DFT results

compound, space group, observed, method, result
LiCo2F6, C2/c, -, r2SCAN+U, ΔE_f -2.45 eV per atom
K2HfS3, C2/c, -, r²SCAN, ΔE_f -1.72 eV per atom
Na2CdSe2, I-42d, -, r2SCAN+rVV10, theoretical density 4.12 g/cm^3; cohesive energy (E_coh) 2.84 eV per atom
MgSiO2(OH)2, Pm, "MgSiO2(OH)2 (phase H, Pnnm): density 3.47 g/cm³", r²SCAN, theoretical density 3.41 g/cm^3; ΔE vs. competing phases 138 meV per atom; cohesive energy (E_coh) 4.98 eV per atom
LiFeSe2, Pc, -, r2SCAN+rVV10, ΔE_f -0.65 eV per atom
LiNbO3-type LiUO3, -, -, r2SCAN+U, theoretical density 7.59 g/cm^3; ΔE vs. competing phases -34 meV per atom
Ba5In4Te4S7, Imm2, -, HSEsol, ΔE_f -1.50 eV per atom
TlCuHgTeSe, Pnma, -, HSE, calculated minimum direct energy gap 0.59 eV
Cs3CdI5, I4/mcm, -, r2SCAN+rVV10, magnetic moment 0.00 μB per atom
Na2NiFeF7, Imma, -, r2SCAN+U, calculated minimum direct energy gap 2.63 eV
CoV2O6, C2/c, -, r2SCAN+U, ΔE_f -2.13 eV per atom
Sc3Zr, Pm-3m, -, GGA-PBE, magnetic moment 0.00 μB per atom